Crystal & System & Method & Remark & Hafnium-177 hyperfine interaction tensor eigenvalue closest to zero [MHz] & Hafnium-177 hyperfine interaction tensor eigenvalue with the middle absolute value [MHz] & ¹⁷⁷Hf A-tensor eigenvalue of largest magnitude [MHz] \\
\hline
baddeleyite-type hafnium(IV) oxide & complex of Nb substituting for Hf and Sr substituting for Hf, charge -2, spin 1/2, about C1 symmetry, nucleus: Hf with 7 O at 2.04 to 2.25 Å, 3.55 Å from the atom with the most spin & HSE06 & hardly checked against measurements for such a metal; the isotropic part lacks core polarization & 5.77 & 6.19 & 6.80 \\